DFT results

Zn3CdTe4(110) slab (P-43m) | r2SCAN | surface energy: 0.29 J/m2
BaScSb2 (P21/c), (100) surface | r2SCAN+rVV10 | surface energy: 0.59 J/m2